We ran DFT-r2SCAN on S replacing Si at the (211) twin in C11b-structured MoSi$_2$ (area per solute atom of 0.85 nm²) (remark: not checked against measurements) and found that its solute binding energy at the most stable site relative to a substitutional site in bulk MoSi$_2$, negative if bound is -1.05 eV.